[r2SCAN+U] tetragonal manganese tin oxide MnSn2O6 (P42/mnm, tetragonal): rigidity modulus = 107 GPa, Young's modulus E = 275 GPa
[r²SCAN] rhombohedral PdHf8Sb4Te8 (R-3m, rhombohedral): rigidity modulus = 26 GPa, Young's modulus E = 68 GPa
[r²SCAN] triclinic NaLi4Mg4Zn5BeAl5Te20 (P1, triclinic): rigidity modulus = 16 GPa, Young's modulus E = 43 GPa
[r²SCAN] triclinic copper indium niobium oxide CuIn4Nb5O20 (P-1, triclinic): rigidity modulus = 56 GPa, Young's modulus E = 150 GPa
[r²SCAN] PbO2 (I4/m): rigidity modulus = 16 GPa, Young's modulus E = 45 GPa
[r²SCAN] orthorhombic magnesium molybdenum oxide Mg4Mo6O15 (Fmm2, orthorhombic): rigidity modulus = 91 GPa, Young's modulus E = 224 GPa
[r2SCAN+U] brannerite-type MgV2O6: rigidity modulus = 40 GPa, Young's modulus E = 97 GPa
[r²SCAN] tetragonal intermetallic Pt9ZnAl17 (I-4m2, tetragonal): rigidity modulus = 41 GPa, Young's modulus E = 113 GPa
[r²SCAN] trigonal zinc hafnium nitride Zn8Hf9N18 (P3m1, trigonal): rigidity modulus = 78 GPa, Young's modulus E = 204 GPa
[r²SCAN] monoclinic TiSi2O6 (C2, monoclinic): rigidity modulus = 26 GPa, Young's modulus E = 57 GPa
[r²SCAN] orthorhombic intermetallic CaAg5Al7 (Imm2, orthorhombic): rigidity modulus = 53 GPa, Young's modulus E = 132 GPa
[r2SCAN+rVV10] rhombohedral sodium lutetium bismuth telluride Na2LuBiTe4 (R-3m, rhombohedral): rigidity modulus = 21 GPa, Young's modulus E = 53 GPa